Computed values

formula  case  theory  remark  result
Pca2₁ Hf0.5Zr0.5O2  (011) thin film under 0% biaxial strain, one quasirandom Hf16Zr16O64 supercell  LDA  not checked against measurements  unit-cell parameter a 5.198 Å; b-axis length 4.997 Å; cell parameter c 5.014 Å
the gas-phase reaction SiHMe(OEt)2 + H2O → SiHMe(OH)(OEt) + EtOH  -  ωB97M(2)//PBE0-D3(BJ)  not checked against measurements; the barrier from the reactants' complex may be much higher  Δ‡H (one step, 298 K, from separated reactants) 92.8 kJ mol⁻¹
gaseous pyrrole  C atom (bonded to H, N and C; one of 2 alike), gas phase, single molecule  r2SCAN ΔSCF on r2SCAN+rVV10 geometries  -  C 1s CEBE (vs. vacuum, calibrated to one measured line) 290.76 eV; C 1s core-level shift with respect to C bound to 4 H atoms in gaseous CH4 -0.08 eV; initial-state component of the C 1s binding energy shift with respect to C coordinated by 4 H atoms in gaseous CH4 1.06 eV; screening term in ΔEB(C 1s) relative to C bound to 4 H in CH4(g) -1.14 eV
amorphous InGaZnO4 of low density (5.24 g/cm³)  O vacancy (charge +1; the missing O was bonded to 2 Ga and 2 Zn; nearest metals Ga at 1.7 Å, Ga at 1.9 Å, Zn at 2.5 Å, Zn at 3.3 Å and Zn at 3.7 Å)  HSE06  not checked against measurements; a learned potential made the glass  relative energy referenced to the average of the two adjacent charge states (if positive, not stable at any Fermi level) 1.35 eV
[Sn(H3SiO4)(OH)5]2- (solvent: water)  octahedral, singlet, ligand bound by 1 O, protonated at O ×3; ligand, in any protonation state: silicate  ωB97M-V/SMD//B3LYP-D4 with no outer waters  -  intrinsic atomic orbital partial charge on tin 1.91 e; IAO fragment charge of the H3SiO4 ligand -0.86 e; ⟨q_IAO⟩ of the OH ligands -0.61 e; IAO partial charge of the most positively charged hydrogen atom 0.416 e
gaseous CrOF  name: fluorooxochromium  ωB97M-V//ωB97X-D3(BJ)  -  anion relaxation energy (E_relaxed − E_neutral geometry) -0.26 eV
the gas-phase reaction BF3(OMe2) → BF3 + Me2O  -  a collision-limit estimate on PBE0-D3(BJ)  not checked against measurements  upper limit of log10 k∞ (k∞ in s⁻¹) at 200 °C 12.1; upper limit of log10 k∞ (k∞ in s⁻¹) at 300 °C 13.0
gas-phase ion-pair formation e⁻ + SiCl2(OSiMe3) → SiCl(OSiMe3)⁺ + Cl⁻ + e⁻  -  ωB97M-V//ωB97X-D3(BJ)  not checked against measurements  0 K thermochemical threshold energy 7.82 eV